formula  symmetry  functional  near-Fermi-level density of states (DOS, window half-width ≈ 0.4 eV) [states/eV per atom]
monoclinic CSi₃  P2₁/m, #11  RPBE  0.190